First-principles data

melt-quenched amorphous InGaZnO4 (quench rate 270 K/ps), O atom (bonded to 2 In, 1 Ga and 1 Zn; 3.48 Å from the defect) at an O vacancy (charge 0; the missing O was bonded to 2 Ga and 1 Zn; nearest metals Zn at 1.6 Å, Ga at 1.8 Å, Ga at 1.8 Å, Zn at 3.2 Å and In at 3.4 Å) | r²SCAN (remark: not checked against measurements; a learned potential made the glass; with the core hole its sign may differ) | initial-state oxygen 1s core-electron binding energy minus its mean value in the film without defects -0.06 eV | O 1s binding energy shift without final-state effects, relative to the same atom in the absence of the defect 0.13 eV